Computed values

DFT-HSE06 gives substitutional molybdenum on the boron site in c-BP (remark: less sure for a partly filled d or f shell) a transition level above valence band (+1/0) of 0.75 eV, a transition level below conduction band (+1/0) of 1.21 eV, a transition level above valence band (0/-1) of 1.41 eV and a transition level below conduction band (0/-1) of 0.55 eV. HISS predicts that a ruthenium interstitial in α-Al₂O₃ (R3̄c) (net spin 1 μB at charge +3 and 0 μB at charge +2, in a metastable form at charge +3) (remark: this method missed its lab check) has a transition level above valence band (+3/+2) of 2.32 eV and a transition level below conduction band (+3/+2) of 7.13 eV. r2SCAN+rVV10 predicts that Al on In's site in free-standing monolayer InSe (remark: such values missed their lab check) has a transition level above valence band (+1/0) of -0.26 eV, a transition level below conduction band (+1/0) of 2.33 eV and a transition level relative to the vacuum level (+1/0) of -6.53 eV. DD-r2SCAN gives substitutional phosphorus on the oxygen site in monoclinic InGaZnO₄ (P2/m) (with its cations ordered, on the O site with 3 In + 1 Zn neighbours at a mean 2.12 Å, net spin 0 μB at charge +7 and 1 μB at charge +6, in a metastable form at charge +6) (remark: it has rearranged away from the named sites; one charge is never the lowest (negative U); an unsure charge correction) a transition level above valence band (+7/+6) of 2.21 eV and a transition level below conduction band (+7/+6) of 1.87 eV. r2SCAN+rVV10 with spin–orbit coupling predicts that Hf_Se in free-standing monolayer 2H-WSe₂ (remark: such values missed their lab check) has a transition level above valence band (+1/0) of -0.18 eV, a transition level below conduction band (+1/0) of 1.59 eV and a transition level relative to the vacuum level (+1/0) of -5.27 eV. r2SCAN+rVV10 with spin–orbit coupling predicts that a vacancy of Mo in free-standing monolayer MoS2 (2H) under 2% biaxial compression (remark: such values missed their lab check) has a transition level above valence band (+1/0) of -0.05 eV, a transition level below conduction band (+1/0) of 1.97 eV, a transition level relative to the vacuum level (+1/0) of -6.08 eV, a transition level above valence band (0/-1) of 1.09 eV, a transition level below conduction band (0/-1) of 0.84 eV and a transition level relative to the vacuum level (0/-1) of -4.94 eV. r2SCAN with HSE06 band edges gives substitutional boron on the oxygen site in zircon-type HfSiO₄ (remark: the host's gap may be too narrow) a transition level above valence band (+3/+2) of 3.57 eV, a transition level below conduction band (+3/+2) of 3.67 eV, a transition level above valence band (+2/+1) of 3.88 eV, a transition level below conduction band (+2/+1) of 3.37 eV, a transition level above valence band (-1/-2) of 5.27 eV and a transition level below conduction band (-1/-2) of 1.98 eV. HISS predicts that a silicon vacancy defect adjacent to a silicon vacancy defect in 4H-SiC (P6₃mc) (on the hexagonal site of Si and the quasi-cubic site of Si, net spin 6 μB at charge -2 and 5 μB at charge -3, in a metastable form at charge -2 and -3) (remark: the same atoms are lower as another defect; the pair isn't bound at some charges; this method missed its lab check) has a transition level above valence band (-2/-3) of 3.00 eV and a transition level below conduction band (-2/-3) of 0.68 eV. DD-RSH-CAM gives substitutional arsenic on the selenium site in cristobalite-like GeSe₂ (I4̄2d) (remark: this method missed its lab check) a transition level above valence band (+1/0) of 0.62 eV, a transition level below conduction band (+1/0) of 2.25 eV, a transition level above valence band (0/-1) of 1.58 eV and a transition level below conduction band (0/-1) of 1.29 eV. DFT-r2SCAN predicts that a nitrogen vacancy defect adjacent to substitutional germanium on the gallium site in wurtzite GaN (in its lowest form at each charge) (remark: not checked against measurements) has a transition level above valence band (+1/0) of 1.93 eV, a pressure coefficient of the transition level's height above the valence band (+1/0) of -3 meV/GPa and a pressure coefficient of the transition level's depth below the conduction band (+1/0) of 38 meV/GPa. DFT-HSE06 gives an oxygen interstitial adjacent to a fluorine interstitial in diamond cubic Si (Fd3̄m) (in its lowest form at each charge) a transition level above valence band (+1/-1) of 0.74 eV, a pressure coefficient of the transition level's height above the valence band (+1/-1) of -23 meV/GPa and a pressure coefficient of the transition level's depth below the conduction band (+1/-1) of 5 meV/GPa. HISS predicts that a silver interstitial in monoclinic HfO₂ (P2₁/c) (net spin 0 μB at charge +3 and 1 μB at charge +2) (remark: this method missed its lab check) has a transition level above valence band (+3/+2) of 1.46 eV and a transition level below conduction band (+3/+2) of 5.11 eV. DFT-HSE06 gives interstitial N inside the layer in free-standing monolayer ZrNCl (β) (remark: one charge is never the lowest in HSE06 (negative U); such values missed their lab check) a transition level above valence band (+1/0) of 1.51 eV, a transition level below conduction band (+1/0) of 1.38 eV, a transition level relative to the vacuum level (+1/0) of -5.92 eV, a transition level above valence band (0/-1) of 1.50 eV, a transition level below conduction band (0/-1) of 1.39 eV and a transition level relative to the vacuum level (0/-1) of -5.93 eV. DFT-HSE06 gives interstitial Al in ferroelectric LiTaO3 (R3c) (remark: a lower state may be missing; a less sure level; may be too deep; the host's gap is unsure; the guest may have taken a host atom's site; this method missed its lab check) a transition level above valence band (+3/+2) of 5.10 eV and a transition level below conduction band (+3/+2) of 0.39 eV. DD-PBE0 on r2SCAN geometries predicts that an Sn atom dissolved interstitially in amorphous AlN (mean over cells' lowest sites) (remark: not checked against measurements; a learned potential made the glass) has a transition level above valence band (+2/+1) of 1.94 eV and a transition level above valence band (+1/0) of 2.22 eV. r2SCAN+rVV10 with spin–orbit coupling gives F on S's site in free-standing monolayer WSSe (Janus 2H) (remark: such values missed their lab check) a transition level above valence band (+1/0) of 0.72 eV, a transition level below conduction band (+1/0) of 0.86 eV, a transition level relative to the vacuum level (+1/0) of -4.71 eV, a transition level above valence band (0/-1) of 1.72 eV, a transition level below conduction band (0/-1) of -0.14 eV and a transition level relative to the vacuum level (0/-1) of -3.71 eV. DFT-HSE06 gives substitutional arsenic on the oxygen site in baddeleyite (ZrO₂) (on the 4e site with 3 Zr + 1 O neighbours at a mean 2.21 Å) (remark: an unsure finite-size correction; the host's gap may be too narrow; not checked against measurements) a transition level above valence band (+5/+3) of 2.25 eV and a transition level below conduction band (+5/+3) of 3.02 eV. DFT-HSE06 gives a nitrogen interstitial in hexagonal La₂O₃ (remark: a lower state may be missing; the guest may have taken a host atom's site; r2SCAN misplaces the host's 4f levels; the host's gap may be too narrow; this method missed its lab check) a transition level above valence band (-1/-3) of 3.27 eV and a transition level below conduction band (-1/-3) of 2.01 eV. r2SCAN+rVV10 gives Zr_Mo in free-standing monolayer 2H-MoSe₂ (remark: such values missed their lab check) a transition level above valence band (-1/-2) of 1.40 eV, a transition level below conduction band (-1/-2) of 0.17 eV and a transition level relative to the vacuum level (-1/-2) of -4.18 eV. r2SCAN+rVV10 gives nitrogen adatom on free-standing single-layer 1T-SnS₂ (remark: the same atoms are lower as another defect; such values missed their lab check) a transition level above valence band (+2/+1) of -0.26 eV, a transition level below conduction band (+2/+1) of 2.21 eV, a transition level relative to the vacuum level (+2/+1) of -7.37 eV, a transition level above valence band (+1/0) of 0.57 eV, a transition level below conduction band (+1/0) of 1.38 eV and a transition level relative to the vacuum level (+1/0) of -6.54 eV. DD-r2SCAN gives Al on C's site next to interstitial H in C (Fd-3m) (in its lowest form at each charge) (remark: the pair may not be bound) a transition level above valence band (0/-1) of 4.48 eV, a pressure coefficient of the transition level's height above the valence band (0/-1) of 18 meV/GPa and a pressure coefficient of the transition level's depth below the conduction band (0/-1) of -12 meV/GPa. DFT-HSE06 gives Ge on Te's site in trigonal Te (P3121) (remark: an unsure finite-size correction; spin-orbit coupling matters here, and is left out; may be too deep; this method missed its lab check) a transition level above valence band (-1/-2) of 0.03 eV and a transition level below conduction band (-1/-2) of 0.70 eV. HSE06 on r2SCAN geometries predicts that an Mn atom dissolved interstitially in amorphous SiO₂ (mean over cells' lowest sites) (remark: not checked against measurements; a learned potential made the glass) has a transition level above valence band (+2/+1) of 3.98 eV and a transition level above valence band (+1/0) of 4.42 eV. r2SCAN+rVV10 with spin–orbit coupling gives a vacancy of Se beside a vacancy of Se in free-standing monolayer PdSe2 (pentagonal) (remark: such values missed their lab check) a transition level above valence band (-1/-2) of 2.22 eV, a transition level below conduction band (-1/-2) of -0.62 eV and a transition level relative to the vacuum level (-1/-2) of -3.38 eV. G0W0@r2SCAN + r2SCAN relaxation energies gives interstitial Ni in zinc-blende GaAs (F-43m) (remark: a lower state may be missing; spin-orbit coupling matters here, and is left out; less sure for a partly filled d or f shell; not converged with the cell's size; not checked against measurements) a transition level above valence band (+1/0) of 0.42 eV. r2SCAN+rVV10 with spin–orbit coupling predicts that Ge_Se in free-standing puckered monolayer GeSe (remark: depends on the cell's size; an unsure charge correction; such values missed their lab check) has a transition level above valence band (+2/+1) of -0.71 eV, a transition level below conduction band (+2/+1) of 2.27 eV and a transition level relative to the vacuum level (+2/+1) of -5.68 eV. DD-r2SCAN gives substitutional carbon on the nitrogen site adjacent to substitutional boron on the silicon site in beta-Si₃N₄ (in its lowest form at each charge) (remark: not checked against measurements) a transition level above valence band (0/-1) of 2.02 eV, a pressure coefficient of the transition level's height above the valence band (0/-1) of 17 meV/GPa and a pressure coefficient of the transition level's depth below the conduction band (0/-1) of -3 meV/GPa. DD-r2SCAN predicts that a lithium interstitial in alpha-quartz SiO₂ (P3₂21) (net spin 0 μB at charge +1 and 1 μB at charge 0) (remark: one charge is never the lowest (negative U)) has a transition level above valence band (+1/0) of 9.26 eV and a transition level below conduction band (+1/0) of 1.32 eV. r2SCAN with HSE06 band edges gives W on Y's site in rhombohedral YOF (R-3m) (remark: spin-orbit coupling matters here, and is left out; less sure for a partly filled d or f shell; a charge may not be stable; the carriers may be the host's own; the host's gap may be too narrow) a transition level above valence band (-2/-3) of 6.54 eV and a transition level below conduction band (-2/-3) of 0.10 eV. r2SCAN+rVV10 with spin–orbit coupling gives Hf vacancy in freestanding monolayer 1T-HfS₂ (remark: one charge is never the lowest in HSE06 (negative U); such values missed their lab check) a transition level above valence band (-1/-2) of 0.99 eV, a transition level below conduction band (-1/-2) of 0.57 eV and a transition level relative to the vacuum level (-1/-2) of -5.65 eV. r2SCAN with HSE06 band edges gives substitutional silicon on the oxygen site in orthorhombic ordered Hf₀.₅Zr₀.₅O₂ (Cmmm) (on the 4g site with 1 Hf + 2 Zr neighbours at a mean 2.10 Å) (remark: the host's gap may be too narrow) a transition level above valence band (+4/0) of 4.07 eV and a transition level below conduction band (+4/0) of 1.23 eV. PBEsol on r2SCAN geometries gives an Mo atom dissolved interstitially in amorphous Zn₂SiO₄ (mean over cells' lowest sites) (remark: not checked against measurements; a learned potential made the glass) a transition level above valence band (+4/+3) of 0.83 eV.